rhombohedral cesium trichlorogermanate (R3m) ((0001) biaxial strain, ε = -1.5%) was studied in SevenNet-l3i5 (machine-learned potential), where its ΔE vs. the undeformed cell equals 0.820 meV atom⁻¹ and its average of the two in-plane principal stresses (tension taken as positive) equals -0.257 GPa. InGa3S4 (P3m1) (+3% uniaxial strain along [1-100], other dimensions held) was studied in MACE-MPA-0+D3(BJ) (machine-learned potential), where its ΔE vs. the undeformed cell equals 5.882 meV atom⁻¹ and its σ_uniaxial (tensile > 0) equals 2.567 GPa. alpha-trigermanium tetranitride ((0001) biaxial strain, ε = -1.6%) was studied in PET-OMAD-S (machine-learned potential), where its ΔE vs. the undeformed cell equals 6.821 meV atom⁻¹ and its average of the two in-plane principal stresses (tension taken as positive) equals -5.523 GPa. CdMgSSe (R3m) (uniaxial strain ε = +2.25% along [11-20]) was studied in PET-OMat-S+D3(BJ) (machine-learned potential), where its ΔE vs. the undeformed cell equals 1.726 meV atom⁻¹ and its σ_uniaxial (tensile > 0) equals 0.944 GPa. W₃Ta₂CN₄ (P-6m2) ((11-20) biaxial strain, ε_∥ = +2%, ε_⊥ = 0) was studied in r2SCAN meta-GGA (remark: doubtful), where its ΔE vs. the undeformed cell equals 22.84 meV atom⁻¹. Within BKS (force field), alpha-quartz SiO2 (P3121) (+3% biaxial strain in the (11-20) plane, other dimensions held) is found to have a ΔE vs. the undeformed cell of 7.666 meV atom⁻¹ and an average of the two in-plane principal stresses (tension taken as positive) of 3.003 GPa. Within GFN1-xTB (tight binding), NiCo₂Si₆ (Immm) (uniaxial strain ε = +1% along [001]) is found to have a ΔE vs. the undeformed cell of 0.434 meV atom⁻¹ and a σ_uniaxial (tensile > 0) of 1.033 GPa. Within MACE-MPA-0 (machine-learned potential), BiInCuZr (P4/nmm) ((001) biaxial strain, ε = +1%) is found to have a ΔE vs. the undeformed cell of 1.679 meV atom⁻¹ and an average of the two in-plane principal stresses (tension taken as positive) of 1.198 GPa. Ga₃P₂As (P3m1) (strained +4.5% in shear between [11-20] and [0001]) was studied in CHGNet 0.3.0 (machine-learned potential), where its ΔE vs. the undeformed cell equals 1.601 meV atom⁻¹ and its σ_shear equals 0.539 GPa. Within GFN1-xTB (tight binding), In₈P₇As (Cm) ((010) biaxial strain, ε = -2%) is found to have a ΔE vs. the undeformed cell of 7.123 meV atom⁻¹ and an average of the two in-plane principal stresses (tension taken as positive) of -2.130 GPa. Within PET-MAD-S 1.6 (machine-learned potential), B2NP (R3m) (+2% biaxial strain in the (0001) plane) is found to have a ΔE vs. the undeformed cell of 10.04 meV atom⁻¹ and an average of the two in-plane principal stresses (tension taken as positive) of 9.020 GPa. Within PET-OMat-S (machine-learned potential), Ca2TiSiO6 (Fm-3m) (+3% biaxial strain in the (001) plane) is found to have a ΔE vs. the undeformed cell of 19.58 meV atom⁻¹ and an average of the two in-plane principal stresses (tension taken as positive) of 9.423 GPa.